Relaxed structures from a DFT study of these cases:
- C on O's site with added H near the interface of amorphous SiO2 on amorphous InGaZnO4 (model 2)
- C on O's site near the interface of amorphous SiO2 on amorphous InGaZnO4 (model 2)

They can include metastable forms and reference structures, such as a clean host or a free molecule. Learned potentials proposed many of the starting structures, and made any amorphous part.

A periodic cell (CGa20HIn20O149Si35Zn20, charge -1), relaxed in HSE06:
246
Lattice="11 0 0 0 11 0 0 0 26.7144" pbc="T T T"
In 0.055 9.003 0.008
O 7.036 1.447 0.075
In 8.481 5.829 0.128
O 3.554 9.045 0.092
Zn 9.065 1.144 0.216
O 7.312 3.95 0.457
Zn 10.739 3.517 0.594
O 6.736 6.936 0.649
O 6.835 9.514 0.847
O 9.796 10.508 0.932
Zn 5.946 0.212 0.982
Ga 2.581 10.492 1.092
Zn 2.695 7.552 1.212
O 9.787 7.754 1.178
O 4.005 6.247 1.635
Zn 2.353 2.493 1.731
O 4.262 0.046 1.758
O 9.564 2.388 1.783
O 1.503 9.137 1.804
O 1.027 4.002 2.007
O 9.101 5.315 2.097
O 1.644 0.794 2.152
In 8.552 9.187 2.153
Zn 10.603 0.67 2.428
Zn 10.687 6.547 2.388
In 7.921 3.481 2.522
In 5.782 6.649 2.503
O 3.644 3.328 2.78
O 1.53 6.786 2.909
In 2.903 5.201 3.096
O 6.65 1.948 3.199
O 7.515 7.688 3.28
Ga 4.596 10.281 3.441
O 6.731 4.988 3.47
O 9.009 10.753 3.481
O 3.66 8.732 3.641
In 10.986 3.538 3.727
Ga 1.757 8.54 3.655
O 6.387 10.218 3.741
Zn 4.855 2.342 3.884
Ga 8.414 6.029 4.038
Ga 7.467 0.651 4.249
O 0.145 1.589 4.226
Zn 1.876 0.717 4.298
O 4.534 6.229 4.338
O 9.123 4.07 4.415
O 10.136 6.695 4.36
O 3.849 0.612 4.469
O 0.968 9.915 4.651
O 1.611 4.507 4.942
Zn 6.971 8.676 5.041
Zn 10.01 0.116 5.199
Ga 5.802 5.073 5.189
O 4.581 3.608 5.395
O 2.024 7.68 5.439
Ga 3.899 7.663 5.417
O 7.193 6.563 5.529
O 8.518 1.422 5.572
In 0.533 6.238 5.817
Ga 2.842 3.508 6.017
O 5.128 8.983 5.976
O 8.197 9.782 6.099
O 2.334 1.747 6.281
O 6.009 1.058 6.379
In 8.961 3.281 6.437
In 4.213 0.105 6.532
O 6.937 4.27 6.483
Ga 0.97 9.445 6.533
O 10.96 0.062 6.894
O 9.514 5.329 7.036
O 4.355 6.588 6.976
Ga 7.752 5.907 7.232
O 2.65 9.88 7.244
Zn 7.686 0.43 7.25
Zn 6.085 2.744 7.344
H 10.413 7.331 7.256
Ga 0.828 1.552 7.412
O 10.853 3.098 7.419
Zn 5.671 7.952 7.598
C 10.709 8.337 7.573
Ga 8.856 8.948 7.604
O 3.054 3.981 7.772
O 1.372 6.031 7.771
O 7.584 7.623 8.002
Ga 3.171 5.808 8.139
O 8.039 2.259 8.164
Zn 10.976 4.778 8.394
O 4.294 0.657 8.664
Zn 3.241 2.429 8.898
O 8.096 10.128 8.908
O 7.22 5.304 9.018
O 1.539 1.404 9.113
O 5.462 3.102 9.122
O 5.142 8.753 9.219
In 3.346 9.773 9.201
Ga 0.487 7.712 9.271
O 10.423 6.174 9.71
O 2.339 7.851 9.733
O 4.141 5.818 9.751
Ga 8.497 2.497 9.911
Ga 5.661 4.739 9.897
Ga 8.656 5.78 10.066
O 9.895 1.341 10.191
Zn 9.524 10.461 10.198
In 5.238 1.395 10.428
In 6.801 8.938 10.388
Ga 0.592 1.906 10.585
O 10.877 9.048 10.683
O 9.004 4.085 10.763
O 3.603 2.627 10.856
O 0.931 3.682 11.006
Ga 3.589 7.117 11.098
O 3.167 10.546 11.097
O 7.232 1.943 11.179
O 7.996 7.115 11.16
O 5.793 10.632 11.401
Ga 2.651 3.877 11.696
O 5.99 4.791 11.714
O 8.368 9.724 11.708
O 5.284 7.856 11.87
In 1.375 9.97 11.867
Zn 10.484 4.595 12.015
O 0.774 1.003 12.18
O 2.964 5.657 12.206
In 9.591 8.086 12.326
O 2.706 8.236 12.431
Zn 7.025 3.398 12.586
O 10.735 6.389 12.623
In 7.322 0.311 12.658
In 4.273 9.699 12.74
In 6.688 6.44 12.772
Zn 1.374 7.053 13.232
O 2.584 3.429 13.49
O 0.258 8.993 13.531
O 6.144 1.988 13.613
O 10.317 3.433 13.73
O 8.036 4.702 13.675
In 0.947 2.083 13.912
O 8.143 7.551 13.888
O 2.357 10.508 13.9
O 8.82 0.603 13.966
In 3.447 5.13 14.236
O 5.56 10.589 14.153
O 5.251 6.253 14.414
Si 1.091 9.875 14.641
Si 9.142 4.052 14.68
Si 5.55 1.083 14.812
O 0.084 0.075 15.105
O 2.133 6.531 15.103
Si 9.446 10.925 15.245
O 4.079 1.566 15.267
Si 8.127 8.063 15.421
O 9.004 9.397 15.455
O 8.332 2.982 15.585
Si 5.273 7.257 15.714
O 3.997 8.247 15.652
O 1.59 2.503 15.767
O 9.855 5.013 15.804
O 6.553 8.2 15.798
O 1.44 8.958 15.918
O 6.506 1.166 16.129
Si 2.504 7.77 16.1
Si 3.116 2.484 16.154
O 3.851 4.041 16.172
O 9.071 0.68 16.614
Si 7.92 1.802 16.593
O 8.713 7.142 16.588
O 5.11 6.244 16.965
Si 9.388 5.798 17.137
Si 4.661 4.772 17.437
O 3.167 2.028 17.688
O 2.571 7.449 17.667
O 5.939 3.924 17.843
O 8.318 4.968 18.007
O 7.888 2.343 18.112
O 10.566 6.208 18.166
O 0.765 0.819 18.397
Si 7.383 3.794 18.57
O 3.686 4.861 18.694
Si 2.023 1.81 18.792
Si 2.584 7.923 19.21
O 9.893 9.799 19.224
O 1.401 3.216 19.277
O 3 9.467 19.418
Si 10.875 0.073 19.541
Si 10.865 6.575 19.721
O 1.133 7.564 19.791
O 2.907 1.098 19.949
O 3.643 7.071 20.06
O 7.323 3.868 20.168
Si 3.815 5.483 20.19
O 9.95 1.161 20.324
O 9.693 7.457 20.421
O 0.142 5.179 20.511
Si 2.58 10.618 20.49
Si 9.304 9.021 20.566
O 0.984 10.524 20.599
Si 1.268 4.019 20.675
O 5.266 5.306 20.799
O 7.714 9.092 20.912
O 2.665 4.758 21.048
Si 6.479 4.46 21.412
O 7.787 0.572 21.837
Si 9.408 0.618 21.759
O 0.995 2.887 21.791
O 9.839 10.01 21.788
O 3.236 10.485 21.925
O 5.824 3.235 22.221
Si 7.271 10.046 22.18
O 7.358 5.438 22.306
O 5.685 9.886 22.288
O 10.049 1.529 22.916
Si 4.425 10.601 22.988
Si 0.47 2.27 23.181
O 8.802 7.441 23.314
O 4.898 1.087 23.381
O 9.678 5.048 23.386
Si 8.304 5.907 23.531
Si 5.312 2.62 23.601
O 7.907 9.787 23.652
O 1.391 1.217 24.012
O 3.961 3.346 24.164
O 0.467 3.476 24.226
O 1.018 5.982 24.24
Si 8.909 8.699 24.333
O 3.878 9.889 24.31
Si 10.823 4.915 24.492
O 6.494 2.837 24.692
O 3.295 7.321 24.756
O 10.365 9.151 24.779
O 7.654 5.684 24.952
Si 4.034 8.654 25.329
Si 2.127 6.365 25.353
O 5.623 8.373 25.384
Si 1.244 1.266 25.645
Si 3.505 3.511 25.706
O 8.191 8.267 25.736
O 2.809 4.953 25.894
O 10.293 4.936 26.033
O 10.829 1.827 26.184
O 2.421 2.354 26.225
O 1.576 10.808 26.245
Si 6.431 2.914 26.317
O 1.371 7.166 26.525
Si 6.771 8.292 26.486
O 4.824 3.167 26.615

A periodic cell (CGa20HIn20O149Si35Zn20, charge -1), relaxed in HSE06:
246
Lattice="11 0 0 0 11 0 0 0 26.7144" pbc="T T T"
In 0.032 9.042 0.012
O 7 1.467 0.093
In 8.448 5.83 0.116
O 3.553 9.064 0.087
Zn 9.039 1.181 0.209
O 7.289 3.968 0.468
Zn 10.729 3.545 0.596
O 6.714 6.943 0.651
O 6.826 9.523 0.834
O 9.78 10.556 0.934
Zn 5.913 0.2 0.951
Ga 2.569 10.524 1.078
Zn 2.672 7.572 1.192
O 9.767 7.817 1.201
Zn 2.342 2.55 1.741
O 3.976 6.277 1.658
O 4.246 0.06 1.759
O 9.533 2.426 1.756
O 1.495 9.166 1.779
O 1.012 4.055 2.005
O 1.64 0.838 2.125
O 9.074 5.364 2.101
In 8.532 9.245 2.168
Zn 10.589 0.742 2.408
Zn 10.657 6.596 2.391
In 7.918 3.51 2.541
In 5.753 6.69 2.51
O 3.586 3.37 2.865
O 1.499 6.827 2.905
In 2.881 5.264 3.146
O 6.632 2.029 3.281
O 7.474 7.732 3.285
Ga 4.578 10.312 3.445
O 6.713 5.031 3.471
O 8.975 10.818 3.483
Ga 1.729 8.575 3.626
O 3.629 8.768 3.67
O 6.371 10.263 3.73
In 0.02 3.63 3.761
Zn 4.832 2.404 3.943
Ga 8.382 6.081 4.02
O 0.168 1.667 4.186
Ga 7.417 0.702 4.314
Zn 1.886 0.786 4.266
O 9.134 4.119 4.415
O 4.508 6.275 4.372
O 10.077 6.799 4.36
O 3.842 0.651 4.474
O 0.967 9.974 4.586
O 1.578 4.623 5.002
Zn 6.949 8.717 5.031
Zn 10.044 0.168 5.136
Ga 5.812 5.114 5.195
Ga 3.845 7.717 5.443
O 4.589 3.679 5.474
O 7.167 6.576 5.545
O 1.937 7.75 5.464
O 8.557 1.429 5.591
In 0.372 6.341 5.901
O 5.134 9.011 5.966
Ga 2.836 3.656 6.088
O 8.214 9.745 6.113
O 6.082 1.049 6.309
O 2.404 1.87 6.306
In 8.983 3.289 6.42
In 4.255 0.148 6.524
O 6.992 4.266 6.462
Ga 1.041 9.487 6.456
O 0.065 0.165 6.759
O 9.573 5.406 6.991
O 4.265 6.687 7.015
Ga 7.781 5.896 7.227
O 2.709 9.9 7.205
Zn 7.754 0.4 7.265
Zn 6.138 2.731 7.311
Ga 0.89 1.615 7.391
O 10.847 3.12 7.418
Zn 5.682 7.966 7.577
Ga 8.865 8.858 7.591
O 1.275 6.142 7.816
C 10.8 8.684 7.792
O 2.952 4.135 7.855
O 7.58 7.584 8.017
O 8.062 2.241 8.166
Ga 3.114 5.988 8.258
H 10.86 9.668 8.283
Zn 10.99 4.742 8.409
O 4.324 0.657 8.638
Zn 3.284 2.511 8.884
O 8.117 10.08 8.909
O 7.285 5.233 8.999
O 1.586 1.453 9.093
O 5.439 3.094 9.06
Ga 0.538 7.55 9.172
O 5.169 8.748 9.215
In 3.372 9.75 9.165
O 2.427 7.685 9.637
O 10.432 6.099 9.725
O 4.232 5.821 9.775
Ga 8.538 2.446 9.914
Ga 5.705 4.708 9.875
Ga 8.671 5.717 10.101
O 9.936 1.287 10.177
Zn 9.543 10.399 10.219
In 5.263 1.374 10.395
In 6.82 8.917 10.393
Ga 0.627 1.881 10.58
O 10.89 8.994 10.746
O 9.03 4.024 10.796
O 3.652 2.616 10.857
O 0.966 3.654 11.023
Ga 3.659 7.076 11.12
O 3.15 10.496 11.053
O 7.245 1.906 11.158
O 8.023 7.076 11.162
O 5.787 10.617 11.396
Ga 2.687 3.843 11.713
O 6.055 4.762 11.689
O 8.364 9.691 11.721
O 5.327 7.841 11.886
In 1.373 9.944 11.873
Zn 10.521 4.559 12.031
O 0.808 0.988 12.182
O 3.014 5.621 12.218
In 9.626 8.048 12.319
O 2.728 8.203 12.388
Zn 7.064 3.366 12.576
O 10.765 6.347 12.638
In 7.324 0.28 12.661
In 4.281 9.685 12.722
In 6.725 6.408 12.78
Zn 1.397 7.042 13.234
O 2.607 3.403 13.507
O 6.171 1.972 13.615
O 0.298 8.941 13.566
O 10.334 3.406 13.746
O 8.057 4.683 13.677
In 0.962 2.065 13.919
O 8.183 7.526 13.889
O 2.39 10.47 13.885
O 8.843 0.584 13.951
O 5.574 10.574 14.142
In 3.464 5.112 14.251
O 5.277 6.23 14.411
Si 1.127 9.85 14.649
Si 9.159 4.036 14.688
Si 5.572 1.065 14.811
O 0.113 0.058 15.085
O 2.159 6.527 15.109
Si 9.473 10.912 15.231
O 4.104 1.546 15.275
Si 8.159 8.048 15.417
O 9.029 9.386 15.455
O 8.336 2.971 15.588
Si 5.306 7.237 15.71
O 4.032 8.229 15.655
O 1.61 2.477 15.774
O 9.87 4.994 15.813
O 6.583 8.183 15.787
O 1.489 8.966 15.945
O 6.532 1.137 16.127
Si 2.539 7.762 16.11
Si 3.137 2.465 16.159
O 3.874 4.023 16.174
O 9.105 0.675 16.6
Si 7.941 1.784 16.591
O 8.735 7.131 16.593
O 5.149 6.221 16.96
Si 9.399 5.782 17.143
Si 4.679 4.758 17.44
O 3.183 2.02 17.697
O 2.607 7.436 17.675
O 5.943 3.898 17.869
O 8.322 4.952 18.005
O 7.905 2.323 18.112
O 10.573 6.193 18.175
O 0.769 0.817 18.393
Si 7.398 3.772 18.576
O 3.684 4.868 18.68
Si 2.028 1.808 18.791
Si 2.599 7.92 19.215
O 9.886 9.802 19.223
O 1.406 3.216 19.273
O 3.017 9.463 19.421
Si 10.877 0.071 19.536
Si 10.875 6.577 19.724
O 1.14 7.569 19.78
O 2.902 1.096 19.955
O 3.647 7.066 20.077
O 7.349 3.845 20.177
Si 3.824 5.476 20.18
O 9.96 1.162 20.323
O 9.703 7.46 20.424
O 0.161 5.186 20.519
Si 2.58 10.612 20.489
Si 9.306 9.023 20.568
O 0.984 10.508 20.587
Si 1.28 4.018 20.672
O 5.285 5.291 20.759
O 7.715 9.092 20.915
O 2.684 4.742 21.045
Si 6.491 4.458 21.402
O 7.792 0.576 21.832
Si 9.412 0.622 21.756
O 0.998 2.889 21.787
O 9.841 10.014 21.79
O 3.225 10.483 21.93
O 5.828 3.252 22.231
Si 7.269 10.053 22.177
O 7.354 5.458 22.288
O 5.681 9.909 22.28
O 10.048 1.538 22.913
Si 4.419 10.618 22.983
Si 0.466 2.284 23.179
O 8.803 7.447 23.315
O 4.877 1.11 23.369
O 9.661 5.05 23.381
Si 8.291 5.916 23.522
Si 5.299 2.639 23.604
O 7.893 9.79 23.652
O 1.388 1.238 24.013
O 3.95 3.37 24.165
O 0.46 3.496 24.219
O 0.995 6.004 24.231
Si 8.9 8.706 24.334
O 3.886 9.912 24.313
Si 10.807 4.93 24.486
O 6.472 2.845 24.707
O 3.275 7.346 24.746
O 10.348 9.174 24.783
O 7.628 5.687 24.938
Si 2.104 6.393 25.342
Si 4.028 8.67 25.324
O 5.615 8.374 25.377
Si 1.232 1.294 25.645
Si 3.486 3.542 25.703
O 8.183 8.257 25.733
O 2.791 4.984 25.886
O 10.273 4.956 26.027
O 10.816 1.854 26.18
O 2.405 2.386 26.227
O 1.566 10.832 26.234
Si 6.403 2.935 26.332
O 1.347 7.193 26.513
Si 6.761 8.295 26.481
O 4.798 3.203 26.627

A periodic cell (CGa20HIn20O149Si35Zn20, charge +6, net moment 1 μB), relaxed in HSE06:
246
Lattice="11 0 0 0 11 0 0 0 26.7144" pbc="T T T"
O 4.842 3.282 0.007
O 3.868 9.208 0.13
Zn 10.571 3.382 0.273
O 7.394 3.636 0.517
O 6.591 1.205 0.563
O 6.817 6.72 0.649
Zn 5.593 10.546 0.796
O 6.995 9.274 0.93
O 9.779 10.481 0.983
Zn 2.846 7.715 1.148
Ga 2.663 10.569 1.109
Zn 0.031 0.841 1.326
Zn 8.314 0.755 1.337
O 10.091 7.769 1.333
Zn 2.491 2.941 1.364
Zn 0.175 6.158 1.452
O 0.902 4.166 1.622
O 3.968 6.365 1.775
O 1.623 9.193 1.802
O 9.607 2.349 1.884
O 1.827 1.118 1.951
O 9.171 5.274 2.003
O 4.228 10.845 2.073
In 8.84 9.073 2.315
In 5.85 6.615 2.496
In 7.914 3.482 2.61
O 1.313 6.727 3.034
O 3.236 3.408 3.114
O 8.321 10.955 3.242
In 10.962 3.473 3.291
In 2.958 5.514 3.441
O 7.613 7.65 3.371
O 6.594 2.171 3.562
O 6.945 5.119 3.591
Ga 1.229 8.509 3.555
Ga 8.714 6.03 3.683
Zn 2.191 1.544 3.845
Ga 4.299 10.31 3.795
Zn 4.817 2.676 3.964
O 10.58 9.448 3.982
Zn 10.051 0.41 4.291
O 4.7 6.326 4.337
O 2.992 9.104 4.318
O 0.405 1.804 4.391
O 9.413 4.187 4.388
Ga 7.132 0.688 4.57
O 3.838 0.943 4.588
O 5.934 10.095 4.575
Zn 6.885 8.445 5.028
O 9.626 6.897 5.108
O 1.698 4.748 5.188
Ga 5.907 5.263 5.257
O 8.755 1.249 5.557
O 1.119 7.884 5.582
Ga 10.033 8.69 5.621
O 4.678 3.818 5.707
In 0.296 6.009 6.113
Ga 2.797 8.487 6.081
O 8.276 9.282 6.127
In 9.234 3.198 6.304
Ga 2.908 3.904 6.287
O 7.275 4.386 6.262
O 6.607 6.86 6.291
O 6.279 1.189 6.351
In 4.32 0.652 6.618
O 0.251 10.923 6.66
O 2.656 2.087 6.797
O 3.586 7.109 7.004
C 0.029 9.728 7.087
O 9.725 5.071 7.198
Ga 8.027 5.901 7.186
O 3.26 9.925 7.163
Zn 8.023 0.657 7.306
Zn 6.294 3.024 7.261
Ga 1.031 1.448 7.469
O 10.957 2.867 7.58
Zn 5.331 7.309 7.775
Ga 7.982 8.878 7.907
O 2.748 4.471 8.043
O 8.108 2.478 8.09
O 0.877 6.33 8.248
O 0.555 9.347 8.167
O 8.934 7.353 8.254
Ga 2.781 6.302 8.47
O 4.403 0.919 8.71
O 6.292 8.667 8.664
O 8.362 10.458 8.748
Zn 3.355 2.768 8.798
Zn 0.06 4.481 8.761
O 7.205 5.589 8.897
O 5.399 3.406 8.951
O 1.601 0.976 9.188
In 3.087 10.343 9.207
Ga 0.524 7.854 9.481
O 4.434 6.306 9.574
O 2.422 7.839 9.724
Ga 8.656 2.697 9.802
Ga 5.735 4.983 9.837
Ga 8.749 6.189 9.834
H 6.901 10.953 9.977
O 9.948 1.477 10.239
O 9.395 4.383 10.185
Zn 9.611 10.577 10.218
In 5.353 1.802 10.4
O 10.41 6.821 10.543
Ga 0.705 1.847 10.567
O 0.962 3.708 10.709
In 6.638 8.73 10.686
O 0.005 9.31 10.731
O 6.213 10.873 10.677
O 3.538 2.662 10.751
O 7.363 2.205 11.069
O 7.865 7.087 11.206
Ga 3.582 7.191 11.186
O 3.426 10.327 11.199
Ga 2.616 3.919 11.631
O 5.992 4.821 11.637
O 8.336 9.724 11.604
Zn 10.45 4.461 11.895
O 5.214 7.963 11.979
In 1.508 10.05 11.957
O 3.079 5.633 12.085
O 0.943 1.064 12.187
In 9.601 8.121 12.247
In 7.38 0.384 12.535
O 2.601 8.154 12.5
Zn 6.996 3.448 12.602
O 10.741 6.238 12.694
In 6.764 6.332 12.877
O 6.061 1.959 13.346
In 4.107 9.415 13.277
O 2.427 3.494 13.385
Zn 1.305 7.078 13.434
O 8.099 4.716 13.545
O 0.229 8.898 13.545
O 10.302 3.428 13.594
O 8.883 0.593 13.819
O 8.236 7.531 13.823
O 5.625 10.629 13.898
In 0.904 2.087 13.974
O 2.323 10.404 13.98
In 3.411 5.048 14.265
O 5.221 6.2 14.333
Si 5.526 1.114 14.648
Si 9.177 4.072 14.62
Si 1.007 9.792 14.7
O 0.06 0.058 15.042
O 4.052 1.56 15.103
O 2.126 6.477 15.125
Si 9.41 10.924 15.163
Si 8.138 8.046 15.372
O 3.964 8.243 15.43
O 8.979 9.399 15.373
O 8.332 2.998 15.456
Si 5.257 7.227 15.633
O 6.527 8.181 15.609
O 9.905 5.062 15.674
O 1.63 2.528 15.755
O 6.513 1.212 15.907
O 1.386 8.867 15.943
O 3.884 3.983 16.139
Si 2.513 7.735 16.123
Si 3.154 2.423 16.155
O 9.038 0.702 16.494
Si 7.901 1.828 16.495
O 8.651 7.089 16.524
O 5.006 6.264 16.874
Si 9.464 5.806 17.078
Si 4.708 4.756 17.402
O 3.233 1.871 17.637
O 6.092 4.031 17.618
O 2.747 7.464 17.649
O 7.856 2.311 18.009
O 8.508 4.879 17.958
O 10.662 6.302 18.023
O 0.826 0.732 18.379
Si 7.451 3.791 18.48
O 3.822 4.736 18.708
Si 2.096 1.699 18.789
O 1.494 3.124 19.226
Si 2.735 7.843 19.245
O 9.927 9.758 19.204
Si 10.933 0.004 19.54
O 3.124 9.381 19.465
Si 10.942 6.537 19.628
O 1.28 7.42 19.757
O 2.974 1.005 19.954
O 3.827 6.96 20.016
O 7.286 3.827 20.053
Si 3.859 5.368 20.221
O 0.096 5.08 20.327
O 10.03 1.093 20.351
O 9.796 7.411 20.363
Si 9.369 8.958 20.544
Si 2.636 10.527 20.509
Si 1.25 3.972 20.58
O 1.042 10.417 20.573
O 7.783 8.993 20.91
O 2.591 4.774 20.992
O 5.181 5.015 21.008
Si 6.6 4.4 21.39
Si 9.481 0.533 21.777
O 0.969 2.91 21.765
O 9.898 9.92 21.8
O 7.865 0.477 21.894
O 7.518 5.549 22.017
O 3.237 10.385 21.976
O 5.741 9.838 22.233
Si 7.334 9.948 22.164
O 6.369 3.199 22.437
Si 4.508 10.591 22.911
O 10.126 1.439 22.95
Si 0.507 2.245 23.136
O 4.912 1.119 23.194
O 9.734 4.943 23.289
Si 8.369 5.841 23.338
O 8.987 7.336 23.319
Si 5.552 2.517 23.609
O 7.888 9.612 23.675
O 1.523 1.224 23.931
O 4.275 3.427 24.118
O 0.497 3.421 24.267
O 1.047 5.989 24.283
Si 8.977 8.603 24.301
O 4.114 9.953 24.35
Si 10.863 4.887 24.396
O 7.549 5.497 24.673
O 10.411 9.153 24.755
O 6.52 2.377 24.925
O 3.276 7.445 24.88
Si 4.208 8.697 25.313
Si 2.183 6.358 25.361
O 5.752 8.241 25.439
Si 1.47 1.254 25.536
Si 3.685 3.576 25.583
O 2.934 4.975 25.836
O 8.353 8.024 25.75
O 10.251 4.966 25.955
O 2.627 2.377 26.09
O 1.748 10.795 26.22
O 0.109 1.725 26.275
Si 6.34 2.624 26.498
In 8.277 5.473 26.548
Si 6.937 8.108 26.5
In 0.023 8.984 26.646
O 1.43 7.042 26.654

A periodic cell (CGa20HIn20O149Si35Zn20, charge +3), relaxed in HSE06:
246
Lattice="11 0 0 0 11 0 0 0 26.7144" pbc="T T T"
O 6.92 1.351 0.04
In 8.307 5.674 0.023
O 3.513 9.082 0.112
O 7.298 3.8 0.484
Zn 10.761 3.564 0.637
O 6.641 6.85 0.625
O 9.616 10.557 0.685
Zn 5.755 0.065 0.805
O 6.708 9.434 0.775
Ga 2.519 10.487 1.123
Zn 2.595 7.595 1.194
O 9.802 7.938 1.214
Zn 2.463 2.505 1.715
O 3.878 6.306 1.687
O 4.158 0.116 1.817
O 1.523 9.172 1.938
Zn 10.487 0.678 2.034
O 1.127 4.014 2.02
O 9.014 5.412 2.031
In 8.459 9.296 2.036
O 9.785 2.529 2.075
O 1.5 0.873 2.25
Zn 10.643 6.625 2.279
In 5.67 6.735 2.485
In 7.989 3.556 2.597
O 3.637 3.336 2.917
O 1.431 6.807 3.028
In 2.808 5.207 3.089
O 7.394 7.824 3.168
O 9.005 10.924 3.291
O 6.704 2.208 3.505
O 6.732 5.128 3.46
Ga 4.604 10.454 3.515
In 0.084 3.32 3.682
Ga 1.712 8.541 3.717
O 6.405 10.392 3.742
Ga 8.323 6.231 3.825
O 3.562 8.983 3.957
Zn 4.868 2.553 4.122
Zn 1.964 0.64 4.168
O 9.951 6.988 4.18
Ga 7.488 0.8 4.377
O 9.328 4.099 4.408
O 4.569 6.505 4.411
O 3.871 0.744 4.665
O 0.88 9.965 4.769
O 1.579 4.624 4.916
Zn 7.144 8.746 4.93
Zn 10.038 10.738 4.94
O 0.596 1.752 4.975
Ga 5.872 5.323 5.196
In 0.269 6.216 5.5
O 7.27 6.684 5.525
O 8.856 1.273 5.634
O 4.595 3.975 5.57
O 1.806 7.666 5.583
Ga 3.986 7.95 5.59
O 8.733 9.522 5.785
O 5.551 9.069 6.039
O 6.325 1.134 6.246
Ga 2.88 4.17 6.233
In 9.049 3.294 6.343
O 7.163 4.339 6.333
Ga 1.331 9.31 6.517
In 4.663 10.98 6.553
Ga 0.951 1.882 6.811
O 2.676 2.477 6.91
O 9.796 5.47 6.866
O 3.164 9.468 6.866
Ga 7.962 5.94 7.127
O 4.456 6.818 7.073
Zn 6.161 2.9 7.216
Zn 7.967 0.619 7.341
O 1.001 0.078 7.365
Ga 9.07 8.916 7.443
O 10.777 3.045 7.538
O 2.088 5.204 7.623
O 10.921 8.508 7.602
Zn 5.961 8.031 7.673
O 7.898 7.624 8.009
O 7.985 2.426 8.174
Zn 0.198 4.789 8.268
Ga 3.242 6.443 8.371
O 5.015 3.601 8.538
O 4.486 0.6 8.615
O 8.516 10.258 8.576
Zn 3.445 2.39 8.71
C 1.378 0.006 8.752
O 7.317 5.316 8.898
In 3.301 9.769 9.107
O 1.583 1.316 9.196
O 2.225 7.755 9.193
Ga 0.391 7.794 9.301
O 5.24 8.792 9.271
H 0.491 10.61 9.252
O 10.477 6.204 9.444
Ga 5.699 4.764 9.737
Ga 8.445 2.51 9.936
O 4.278 6.016 9.853
Ga 8.732 5.75 9.997
Zn 9.491 10.45 10.222
O 9.825 1.342 10.272
In 5.014 1.024 10.641
Ga 0.517 1.893 10.616
O 3.773 2.653 10.685
O 9.094 4.08 10.699
In 6.735 8.705 10.661
O 10.928 8.998 10.66
O 1.004 3.624 10.96
O 7.08 1.856 11.073
O 8.068 7.009 11.169
O 3.37 10.511 11.154
Ga 3.932 6.854 11.46
O 6.06 4.729 11.556
O 5.87 10.428 11.604
Ga 2.717 3.703 11.693
O 8.413 9.636 11.656
In 1.497 9.944 11.836
Zn 10.524 4.496 12.033
O 5.462 7.71 12.141
O 0.828 0.922 12.152
O 2.786 8.105 12.236
O 3.066 5.454 12.314
O 10.851 6.329 12.415
In 9.655 8.011 12.358
Zn 6.849 3.255 12.543
In 7.387 0.26 12.711
In 6.866 6.178 12.879
In 4.309 9.566 12.953
Zn 1.454 6.923 13.197
O 2.632 3.184 13.442
O 0.361 8.876 13.441
O 6.093 1.837 13.614
O 8.024 4.501 13.595
O 10.362 3.385 13.715
O 8.966 0.586 13.878
In 0.928 1.971 13.938
O 8.306 7.353 13.898
O 2.429 10.334 13.864
O 5.625 10.455 14.286
In 3.427 4.866 14.353
O 5.286 5.976 14.393
Si 1.139 9.73 14.614
Si 9.144 3.947 14.664
Si 5.558 0.963 14.894
O 2.137 6.381 15.057
O 0.143 10.944 15.051
Si 9.491 10.859 15.192
O 4.073 1.4 15.338
O 8.957 9.354 15.288
Si 8.184 7.959 15.404
O 8.364 2.85 15.532
O 4.033 8.041 15.515
Si 5.306 7.034 15.659
O 6.589 7.975 15.685
O 1.595 2.405 15.765
O 9.767 4.978 15.759
O 1.479 8.802 15.865
Si 2.547 7.615 16.07
O 6.546 1.108 16.164
Si 3.099 2.311 16.232
O 3.843 3.863 16.216
O 9.116 0.587 16.566
Si 7.974 1.722 16.608
O 8.826 7.168 16.624
O 5.113 6.074 16.938
Si 9.341 5.732 17.141
Si 4.641 4.629 17.483
O 2.651 7.369 17.636
O 3.1 1.876 17.756
O 5.882 3.742 17.911
O 8.167 4.945 17.907
O 7.979 2.305 18.099
O 10.511 6.012 18.203
O 0.681 0.734 18.42
Si 7.367 3.715 18.569
O 3.607 4.781 18.676
Si 1.935 1.709 18.857
Si 2.558 7.84 19.193
O 9.764 9.74 19.229
O 1.333 3.134 19.309
O 2.97 9.381 19.427
Si 10.79 10.974 19.557
Si 10.822 6.491 19.729
O 1.07 7.5 19.676
O 2.789 1 20.031
O 3.56 6.97 20.087
O 7.348 3.78 20.167
Si 3.763 5.386 20.183
O 9.914 1.082 20.371
O 9.646 7.382 20.415
Si 2.485 10.493 20.514
O 0.14 5.138 20.575
Si 9.214 8.937 20.57
O 0.891 10.354 20.579
Si 1.232 3.945 20.705
O 5.253 5.211 20.69
O 7.622 9.003 20.92
O 2.659 4.629 21.072
Si 6.449 4.395 21.361
Si 9.339 0.531 21.784
O 0.928 2.826 21.833
O 9.741 9.917 21.814
O 7.717 0.503 21.856
O 3.091 10.362 21.978
O 5.774 3.218 22.226
O 7.307 5.409 22.233
Si 7.164 9.983 22.156
O 5.574 9.871 22.259
O 9.974 1.438 22.966
Si 4.321 10.576 22.97
Si 0.386 2.207 23.201
O 4.759 1.083 23.333
O 8.755 7.356 23.303
O 9.578 4.948 23.412
Si 8.215 5.834 23.482
Si 5.217 2.595 23.575
O 7.747 9.691 23.656
O 1.298 1.165 24.078
O 3.882 3.337 24.182
O 0.388 3.408 24.274
O 0.906 5.946 24.28
Si 8.802 8.634 24.28
O 3.842 9.921 24.362
Si 10.733 4.849 24.5
O 6.387 2.773 24.704
O 10.243 9.175 24.69
O 3.154 7.346 24.786
O 7.492 5.6 24.878
Si 3.955 8.651 25.325
Si 2.02 6.351 25.369
O 5.523 8.27 25.358
Si 1.144 1.277 25.686
Si 3.428 3.514 25.709
O 8.135 8.161 25.718
O 2.724 4.952 25.928
O 10.199 4.892 26.055
O 10.715 1.828 26.261
O 2.339 2.347 26.282
Si 6.33 2.849 26.32
Si 6.692 8.186 26.427
O 1.439 10.822 26.355
Zn 8.878 1.034 26.473
O 1.264 7.17 26.556
In 10.951 8.999 26.576
O 4.737 3.155 26.652
